First-principles data

[hybrid DFT (HSE06)] GaIn4P4As (I-4m2, tetragonal), (100) facet, 8.2 Å film (remark: doubtful: it includes the strain energy of another functional's geometry): E_surf = 0.65 J m⁻²
[SevenNet-0+D3(BJ) (machine-learned potential)] VTa3N4 (P-6m2, hexagonal): minimum optical phonon frequency ω_min at the Γ point (imaginary modes negative) = 68.79 cm⁻¹
[BEEF-vdW] rhombohedral BaBiO3 (R-3), Mo substituting for Bi (site 2 of 2), 1 in 6 (remark: doubtful: it includes the strain energy of another functional's geometry): substitution energy = -4.52 eV
[vdW-DF2] Ca2ScRh7P3 (I-4m2), neutral P vacancy (4-fold site), 26-atom cell: DOS within ~0.4 eV of EF = 0.666 states/eV per atom